{"compound": "NbZrC2", "space_group": "R-3m", "system": "neutral C vacancy (V(C)), 28-atom simulation cell, with respect to the elemental phases", "method": "PBEsol", "defect formation enthalpy ΔHf [eV]": 0.5}
{"compound": "diamond cubic Si", "space_group": "Fd-3m", "system": "(111) surface, 12.6 Å film, hydrogen-capped", "method": "revTPSS", "conduction band minimum below the vacuum level [eV]": 3.9}
{"compound": "ordered SnMoSe3.5S0.5", "space_group": "Pm", "method": "r2SCAN+rVV10", "density of states N(E) averaged over approximately EF ± 0.4 eV [states/eV per atom]": 0.289}
{"compound": "ZnZrHf", "system": "(110) surface slab, t ≈ 9 Å, outermost Zn atoms replaced with Cd", "method": "PBE", "density of states N(E) averaged over approximately EF ± 0.2 eV [states/eV per atom]": 0.933}
{"compound": "AlIn2Sb3 (100)", "space_group": "I-4m2", "system": "film 4.5 angstroms in thickness", "method": "rSCAN", "remark": "doubtful: it includes the strain energy of another functional's geometry", "surface energy σ [J m-2]": 0.4}
{"compound": "delafossite CoPdO2 (11-20)", "space_group": "R-3m", "system": "film 5.7 angstroms in thickness", "method": "PBE", "surface energy σ [J m-2]": 1.4}
{"compound": "VZr2N3 (10-10)", "space_group": "P-3m1", "system": "film 10.9 angstroms in thickness", "method": "LDA", "remark": "doubtful", "computed band gap [eV]": 0.0}
{"compound": "zinc-blende InSb", "space_group": "F-43m", "system": "neutral In vacancy, 32-atom cell, Sb-rich", "method": "PET-OMat-S (machine-learned potential)", "defect formation enthalpy ΔHf [eV]": 1.9}
{"compound": "Ga4SbAs3", "space_group": "P-43m", "system": "neutral Sb vacancy, 32-atom cell, from the pure elements", "method": "PBEsol+D3(BJ)", "remark": "doubtful: it includes the strain energy of another functional's geometry", "defect formation enthalpy ΔHf [eV]": 3.4}
{"compound": "Al9WTi2", "space_group": "P4/mmm", "system": "neutral Al vacancy (V(Al)) (site 1 of 4), 24-atom simulation cell, with respect to the elemental phases", "method": "PBEsol", "defect formation enthalpy ΔHf [eV]": 1.0}
{"compound": "B6As", "space_group": "R-3m", "system": "Si substituting for B (next to 6 B), 1 in 24", "method": "MACE-MPA-0 (machine-learned potential)", "ΔE_sub [eV]": 1.3}
{"compound": "Si3C", "space_group": "Imm2", "method": "PET-OMat-S (machine-learned potential)", "Hill-averaged shear modulus GH [GPa]": 77.55, "VRH Young's modulus [GPa]": 192.7, "alloy formation energy referenced to the P63/mmc phases of silicon and carbon [meV/atom]": 116.3, "Hill-averaged Poisson ratio": 0.243, "Vickers hardness HV from an empirical formula [GPa]": 11.71, "vL (polycrystal) [km s⁻¹]": 9.255}
{"compound": "rhombohedral Al4C3 (11-20)", "system": "film 5.0 angstroms in thickness", "method": "LDA", "ionization energy [eV]": 4.8}
{"compound": "Al2O3", "space_group": "R3m", "system": "(11-20) surface, 6.0 Å film", "method": "PBEsol", "ionization energy [eV]": 6.7}
{"compound": "ScY (11-20)", "space_group": "P-6m2", "system": "film 3.4 angstroms in thickness", "method": "PBEsol", "density of states N(E) averaged over approximately EF ± 0.2 eV [states/eV per atom]": 3.133}
{"compound": "AuBr", "space_group": "P42/ncm", "method": "PBE+D3(BJ)", "electron effective mass [m₀]": 0.72}
{"compound": "AlNiMnSi (110)", "space_group": "F-43m", "system": "film 8.0 angstroms in thickness", "method": "PBE", "work function φ [eV]": 4.6}
{"compound": "HfTiC2", "space_group": "R-3m", "method": "rSCAN", "density of states N(E) averaged over approximately EF ± 0.4 eV [states/eV per atom]": 0.138}
{"compound": "Sc3Li2NaN3Cl3", "space_group": "Cm", "method": "PBEsol", "mean Na–neighbor distance (6 nearest neighbors) [Å]": 2.598, "mean Li–neighbor distance (6 nearest neighbors) [Å]": 2.521}
{"compound": "AlGa5P4As2", "space_group": "P3m1", "system": "neutral Ga vacancy (V(Ga)) (site 2 of 5), 36-atom simulation cell", "method": "PBEsol+D3(BJ)", "computed E_LUMO − E_HOMO [eV]": 0.000}
{"compound": "CdHg2Te3", "space_group": "C2", "system": "Cu substituting for Hg, 1 in 8", "method": "r2SCAN", "unit-cell parameter a [Å]": 7.803, "unit cell dimension b [Å]": 4.716, "lattice constant c [Å]": 10.34, "average nearest-neighbor distance at the 2-coordinate dopant site [Å]": 2.525, "volume change per atom [%]": -3.419}
{"compound": "TiW3", "space_group": "C2/m", "system": "(100) surface, 4.5 Å film", "method": "r2SCAN", "density of states N(E) averaged over approximately EF ± 0.2 eV [states/eV per atom]": 1.360}
{"compound": "ordered Sc0.6In0.4N (010)", "space_group": "Immm", "system": "film 6.8 angstroms in thickness", "method": "PBEsol", "ionization energy [eV]": 4.0}
{"compound": "ordered Ga0.75Al0.25P0.5As0.5 (010)", "space_group": "Cm", "system": "film 5.9 angstroms in thickness", "method": "PBEsol", "surface energy σ [J m-2]": 0.8}
{"compound": "MgHfB4", "space_group": "Pmmm", "system": "Cd substituting for Mg, 1 in 4", "method": "LDA", "density of states N(E) averaged over approximately EF ± 0.4 eV [states/eV per atom]": 0.205}
{"compound": "ordered Ge0.5Si0.5O2", "space_group": "C2", "method": "PBE+D3(BJ)", "electron effective mass [m₀]": 0.65}
{"compound": "FeB-type MnB", "space_group": "Pnma", "method": "r2SCAN", "density of states N(E) averaged over approximately EF ± 0.2 eV [states/eV per atom]": 0.212, "spin polarisation near the Fermi level [%]": -20.65, "maximum spin magnetic moment on a single atom [Bohr magnetons]": 2.260}
{"compound": "HfTiO4", "space_group": "P21212", "system": "(010) surface, 10.1 Å film", "method": "rVV10", "conduction band minimum below the vacuum level [eV]": 4.1}
{"compound": "RbO (100)", "space_group": "Immm", "system": "film 12.5 angstroms in thickness", "method": "LAK", "ionization energy [eV]": 2.1}
{"compound": "Cd4Te3Se", "space_group": "P63mc", "method": "PET-OMat-S (machine-learned potential)", "formation enthalpy [eV per atom]": -0.5}
{"compound": "rocksalt CaO (001)", "system": "film 9.7 angstroms in thickness", "method": "PBE", "average nearest-neighbor distance [Å]": 2.368, "film thickness (nucleus to nucleus) [Å]": 7.193, "shortest interatomic distance [Å]": 2.366}
{"compound": "LiCuS", "space_group": "P63/mmc", "system": "(11-20) surface, 7.8 Å film", "method": "r2SCAN+D3(BJ)", "computed minimum direct band gap [eV]": 2.567}